DFT results

indium gallium oxide (amorphous, 1 In per 1 Ga), O atom (neighbours Ga at 1.84 Å (which has 4 O), Ga at 2.01 Å (5 O), In at 2.08 Å (6 O); 2.77 Å from the defect) at an O vacancy (charge +2; the missing O was bonded to 2 In and 1 Ga; nearest metals In at 2.1 Å, In at 2.4 Å, Ga at 2.6 Å, Ga at 3.6 Å and In at 3.7 Å), broadened by 1 eV, energy scale aligned to the experimental peak of ZnO by r2SCAN with half a core hole (remark: such values missed their lab check; a learned potential made the glass; includes a lasting rearrangement of the glass) → X-ray absorption onset E_onset at the O K edge (0.25 Mb criterion) 531.87 eV, centroid energy of the O K-edge absorption spectrum between 528 and 548 eV 539.23 eV, oxygen K-edge absorption peak energy (1st of 3 peaks) 534.5 eV, photon energy of O K-edge absorption peak 2 of 3 538.5 eV, energy position of peak 3 of 3 in the O K-edge absorption spectrum 546.2 eV
Y2Ni12As7 (space group P-6), r2SCAN-relaxed structure by LAK → average carrier speed at the Fermi level 2.28 ×10⁵ m/s
scission of SiF2N(CH3)2* into SiFN(CH3)2* and F* on Si-terminated MnP-type RhSi(011) (cell axes ordered b < a < c) by harmonic transition-state theory on rev-vdW-DF2 (remark: this method missed its lab check on barriers) → base-10 logarithm of the forward reaction rate constant in s⁻¹ at 200 °C 6.3, base-10 logarithm of the forward reaction rate constant in s⁻¹ at 300 °C 7.4, base-10 logarithm of the forward reaction rate constant in s⁻¹ at 400 °C 8.2, log10(k_rev/s⁻¹) at 300 °C, per site at unit coverages 6.4
wurtzite AlN with 16.7% In on the cation sublattice, the In atoms occupying only every other basal plane, fully relaxed Al40In8N48 supercell, single-domain by HSE06 hybrid DFT (remark: the same calculation in r2SCAN+rVV10 missed its lab check) → 33 component of the piezoelectric strain tensor d 4.9 pm/V, 31 component of the piezoelectric strain tensor d -2.2 pm/V, 15 component of the piezoelectric strain tensor d -3.5 pm/V, effective d33,f of a film clamped by its substrate, along c 3.62 pm/V
OH-terminated amorphous Al2O3 (7.2 OH nm⁻²), surface Al atom (bonded to 5 O, and to O of the adsorbate; 1.8 Å below the adsorbate-free surface's top heavy atom) beside intact adsorbed Hf(OMe)4, adsorbed at a surface density of 0.90 × 10¹⁴ per cm² by r2SCAN+rVV10 (remark: one small patch, and a learned potential made the glass; the surface is metastable, as it has a lower form; partly dissociated, with a bond stretched by over 18%; a bond of the surface opens) → shortest Al-O bond distance 1.84 Å, length of the longest aluminum–oxygen bond 2.26 Å, surface–adsorbate Al–O bond length 1.85 Å
isolated Be⁰–Be⁰ atom pair, for the lowest-energy unrestricted determinant found by scalar-relativistic r2SCAN → ⟨S²⟩ at 0.25 Å 2.01, ⟨S²⟩ at 0.3 Å 2.02, ⟨S²⟩ at 0.35 Å 2.02, ⟨S²⟩ at 0.4 Å 2.02, ⟨S²⟩ at 0.45 Å 2.02, ⟨S²⟩ at 0.5 Å 2.03
oxygen vacancy (V_O) in amorphous indium gallium zinc oxide with In:Ga:Zn = 1:3:6 by HSE06 hybrid DFT (remark: a learned potential made the glass; not checked against measurements; the RPA puts such levels lower in energy; some of its traps are shallow in r2SCAN, and may ionise in a larger cell) → standard deviation among sites of the thermodynamic charge transition level (+2/0) 0.33 eV, standard deviation of the (+2/0) charge transition level over sites, after any downhill hop in each charge state 0.31 eV, σ of the (+2/0) transition level over sites, same site for both charge states 0.31 eV
indium gallium zinc oxide (ZnInGaO4) (space group R3m), Zn-site vanadium, modeled as ordered, q = +3 defects at 1E20/cm³, no phonon scattering by electrons or holes by HSE06 (partly with r2SCAN force constants) + T-matrix and Boltzmann transport (remark: the same calculation in r2SCAN missed its lab check on dopants that give free carriers; the defect's scattering is probably a little low; the real, disordered material conducts heat much less well) → phonon thermal conductivity normal to the c-axis at 300 K 19.2 W/m·K, lattice thermal conductivity along the c axis at 300 K 13.5 W/m·K